Computed values

| crystal | space group | system | method | remark | result |
|---|---|---|---|---|---|
| Cr4TaTi | F-43m | Hf at the Ti position, sublattice concentration 1/4 | r²SCAN | - | D(E) averaged from about 0.4 eV below to about 0.4 eV above EF 0.657 states/eV per atom |
| SrHfP2 | R3m | - | HISS | - | D(E) averaged from about 0.4 eV below to about 0.4 eV above EF 0.047 states/eV per atom |
| W3TaS4Se4 | Imm2 | - | r2SCAN+D3(BJ) | - | D(E) averaged from about 0.4 eV below to about 0.4 eV above EF 0.264 states/eV per atom |
| Ag4CaP2 | P42/mnm | neutral vacant Ag site, cell size N_atoms = 28 | PBEsol | - | D(E) averaged from about 0.4 eV below to about 0.4 eV above EF 0.201 states/eV per atom |
| MnB2 | P6/mmm | W at the Mn position, sublattice concentration 1/8 | optPBE-vdW | not the ground state | D(E) averaged from about 0.4 eV below to about 0.4 eV above EF 0.405 states/eV per atom; DOS spin polarization near EF 1.13 %; cell spin magnetic moment 12.67 μ_B; maximum spin magnetic moment on a single atom 1.841 μ_B |
| In3Pt2 | P-3m1 | Hf at the In position (11-fold site), dopant: Hf, 5.56% | PBEsol | - | D(E) averaged from about 0.4 eV below to about 0.4 eV above EF 0.266 states/eV per atom |
| NiPd3Se8 | C2/m | S at the Se position (site 2 of 3), sublattice concentration 1/24 | r2SCAN+D3(BJ) | - | D(E) averaged from about 0.4 eV below to about 0.4 eV above EF 0.384 states/eV per atom |
| A15 PtMo3 | Pm-3n | Bi at the Pt position, sublattice concentration 1/8 | optB88-vdW | - | D(E) averaged from about 0.4 eV below to about 0.4 eV above EF 0.967 states/eV per atom |